Calculated properties

According to r²SCANh, SnCd$_{2}$GeP$_{4}$ (I$\bar{4}$) has an average volume per atom of 23.8 A^3/atom.